Computed values

melt-quenched amorphous Al20La20O60, arsenic on the oxygen site (AsO), site-averaged, EF at the VBM, relative to black As and molecular O2 by r2SCAN (remark: the same calculation in HSE06 failed its lab check; a learned potential made the glass) => E_f (q = +1) 3.57 eV, E_f (q = 0) 5.96 eV, E_f (q = -1) 8.10 eV
melt-quenched amorphous SnO2-In2O3-Al2O3 (molar ratio 71:16.8:12.3) by r²SCAN+rVV10 (remark: a learned potential made the glass) => ρ 6.230 g/cm3, Young modulus 134.373 GPa, average cation coordination 5.650, average nearest-neighbor bond length 2.056 Å, E_form -2.012 eV per atom